Simulation summary

dissociative electron ionisation of an isolated TiO(OH) molecule giving neutral Ti(OH), O⁺ and 2 outgoing electrons; CCSD(T)//ωB97X-D3(BJ) (remark: not checked against measurements; a large triples correction; a ground state's spin is unsure); thermochemical threshold energy at 0 K: 20.65 eV